With r2SCAN+rVV10, we obtain for La4GeSb2 (space group I-42d, tetragonal) a μ0M of 0.073 T and a spin polarization ratio at the Fermi level of 10 %. With r2SCAN shifted to the HSE06 gap, we obtain for RaNi2S4 (space group P21/m, monoclinic) a long-wavelength limit of the optical refractive index n∞ of 2.83, an electronic contribution to the dielectric constant of 7.98, an optical constant n at 589 nm of 3.44, a long-wavelength birefringence of 0.343, a birefringence Δn at 589 nm of 0.885 and a direct absorption edge (α = 1 μm⁻¹) of 2.18 eV.